At the HSE06 hybrid DFT level, InPtNiRu [F-43m] shows an average DOS within approximately ±0.2 eV of the Fermi level of 0.284 states/eV per atom, a spin polarization ratio near the Fermi energy of 3.48 % and a largest atomic spin magnetic moment of 1.735 Bohr magnetons.
At the PBEsol+SOC level, Pu2Pd2In [P4/mbm] (remark: not the ground state) shows an average DOS within approximately ±0.2 eV of the Fermi level of 2.781 states/eV per atom, a largest atomic spin magnetic moment of 4.685 Bohr magnetons and a maximum on-site orbital magnetic moment (absolute value) of 2.697 Bohr magnetons.
At the DFT (PBEsol) level, TaTiVGe3 [Imm2] (under an applied pressure of 15 GPa) shows an average DOS within approximately ±0.2 eV of the Fermi level of 0.716 states/eV per atom.
At the DFT-LDA level, trinickel phosphide (Ni3P) [P6_322] shows an average DOS within approximately ±0.2 eV of the Fermi level of 0.400 states/eV per atom.
According to EV93, Ir3Mo [P6_3/mmc] (remark: doubtful: the average over energy may be far from the value at the Fermi level itself, and can even change the other way) has an average DOS within approximately ±0.2 eV of the Fermi level of 0.608 states/eV per atom.
At the WC level, Cd4SSe3 [P4/mmm] shows an average DOS within approximately ±0.2 eV of the Fermi level of 0.262 states/eV per atom.
According to SCAN, TaN [P-62m] has an average DOS within approximately ±0.2 eV of the Fermi level of 0.091 states/eV per atom.
According to DFT (PBEsol), Mn4Pt3 [R3] (under an applied pressure of 20 GPa) (remark: not the ground state; doubtful: the cells may be in different spin or electronic states, so their differences needn't come from the stated change) has an average DOS within approximately ±0.2 eV of the Fermi level of 1.185 states/eV per atom, a spin polarization ratio near the Fermi energy of 6.44 % and a largest atomic spin magnetic moment of 1.240 Bohr magnetons.
According to TM, Zr2Hf2C3O [R-3m] (under an applied pressure of 15 GPa) has an average DOS within approximately ±0.2 eV of the Fermi level of 0.278 states/eV per atom.
At the DFT (PBEsol) level, CoFeNd2O6 [P4/mmm] shows an average DOS within approximately ±0.2 eV of the Fermi level of 2.031 states/eV per atom, a spin polarization ratio near the Fermi energy of 55.75 % and a largest atomic spin magnetic moment of 2.943 Bohr magnetons.
At the r²SCAN+SOC level, RhNi5MnTa [Pmmm] (uniaxial [010] strain of -1.6%) shows an average DOS within approximately ±0.2 eV of the Fermi level of 0.648 states/eV per atom, a largest atomic spin magnetic moment of 3.802 Bohr magnetons and a maximum on-site orbital magnetic moment (absolute value) of 0.019 Bohr magnetons.
According to HLE17, La6InGa [P-6m2] has an average DOS within approximately ±0.2 eV of the Fermi level of 2.244 states/eV per atom.